We ran MACE-MPA-0 (machine-learned potential) on CuAu-type LiBi (uniaxially strained by +2.4% along [100], zero transverse strain) and found that its ΔE vs. the undeformed cell is 3.518 meV/atom and its stress along the uniaxial loading direction (positive for tension) is 1.905 GPa.
When SrZnOTe in Cmcm, orthorhombic is calculated with PBE, the lattice parameter along the a axis is 4.151 Å, the unit cell dimension b is 14.27 Å, the c lattice constant is 6.080 Å, the volumetric mass density is 5.469 g cm⁻³ and the mean nearest-neighbour (NN) spacing is 2.360 Å.